{"compound": "cubic ZrB12 (zirconium dodecaboride)", "space_group": "Fm-3m", "method": "MVS", "density of states within about 0.4 eV of the Fermi energy [states/eV per atom]": 0.092}
{"compound": "tetragonal Pt8 Ti1", "space_group": "I4/mmm", "system": "Au_Pt defect (next to 11 Pt and 1 Ti), 4.17% Au", "method": "r2SCAN", "density of states within about 0.4 eV of the Fermi energy [states/eV per atom]": 0.798}
{"compound": "orthorhombic Al1 Fe2 V1", "space_group": "F222", "method": "PBEsol", "remark": "doubtful", "density of states within about 0.4 eV of the Fermi energy [states/eV per atom]": 0.947, "spin polarization around the Fermi energy [%]": -32.48, "largest on-site spin moment [Bohr magnetons]": 1.308, "enthalpy of mixing ΔH_mix from the I4/mmm end members VAl3 and VFe3 [meV atom⁻¹]": -79.55}
{"compound": "tetragonal Co1 Si2 Ti2", "space_group": "P4/mbm", "method": "r2SCAN", "density of states within about 0.4 eV of the Fermi energy [states/eV per atom]": 0.466}